Computed values

| Compound | Space group | System | Method | Atomic volume [Å^3/atom] |
|---|---|---|---|---|
| ZrTi2Ni3Si3 | P3m1 | -1.5% biaxial strain in the (0001) plane | r2SCAN meta-GGA | 14.6 |